Computed values

Task: estimate the HSE06 hybrid DFT result for Al substituting for Mn in MnGa2Se4 in I-4 (1 in 5) (remark: doubtful: the run may have ended in a false, metastable or unconverged electronic or spin state).
Answer: total spin magnetic moment of the cell 19 μB

Task: estimate the DFT (PBEsol) result for an Ag-for-Si substitution (site 1 of 2) in 4H-SiC (site fraction 1/16) (remark: doubtful).
Answer: total spin magnetic moment of the cell 0.995 μB

Task: estimate the DFT (PBEsol) result for a neutral Mg vacancy in cubic Li₂MgSi in F-43m (64-atom supercell) (remark: doubtful: the moment doesn't fit the electron count, so bands are partly filled on this k-mesh).
Answer: total spin magnetic moment of the cell 1.747 μB and largest on-site spin moment 0.071 μB

Task: estimate the r2SCAN meta-GGA result for a Mn-for-Bi substitution in tetragonal La₂BiSbTe₂ in P-4m2 (site fraction 1/4) (remark: doubtful: the moment doesn't fit the electron count, so bands are partly filled on this k-mesh).
Answer: total spin magnetic moment of the cell 5.557 μB and largest on-site spin moment 4.619 μB

Q: What does LDA (VWN) give for a neutral Y vacancy in tetragonal YZr₂Ni₉ in P4/mmm (48-atom supercell)?
A: The total spin magnetic moment of the cell is 0.000 μB and the largest on-site spin moment is 0.000 μB.

Q: What does r2SCAN meta-GGA give for a Cd-for-In substitution in rhombohedral InGa₅BAs₇ in R3m (site fraction 1/4) (remark: doubtful: the moment doesn't fit the electron count, so bands are partly filled on this k-mesh)?
A: The total spin magnetic moment of the cell is 0.788 μB and the largest on-site spin moment is 0.095 μB.

Task: estimate the rVV10 result for a neutral O vacancy (next to 1 U) in monoclinic USb₂O₆ in C2/m (36-atom supercell).
Answer: total spin magnetic moment of the cell 2 μB

Task: estimate the DFT-LDA result for S substituting for F (7-fold site) in SrAg6F8 in R-3 (1 in 16) (remark: doubtful).
Answer: total spin magnetic moment of the cell 0.468 μB and largest on-site spin moment 0.055 μB

Task: estimate the r2SCAN meta-GGA result for I substituting for Se (site 1 of 5) in Hf3ZrS3Se5 in P1 (1 in 10) (remark: doubtful).
Answer: total spin magnetic moment of the cell 0.282 μB and largest on-site spin moment 0.067 μB

Q: What does TM give for a neutral Ta antisite on the In site in rhombohedral Mn₂InTaO₆ in R3 (40-atom supercell) (remark: doubtful)?
A: The total spin magnetic moment of the cell is 8 μB and the largest on-site spin moment is 4.381 μB.

Q: What does vdW-DF-C09 give for Y substituting for V in LuVO4 in C2/c (1 in 4)?
A: The total spin magnetic moment of the cell is 2 μB and the largest on-site spin moment is 0.575 μB.

Task: estimate the r2SCAN meta-GGA result for a Cr-for-Ge substitution in thortveitite-type In₂Ge₂O₇ (site fraction 1/8).
Answer: total spin magnetic moment of the cell 2 μB and largest on-site spin moment 1.641 μB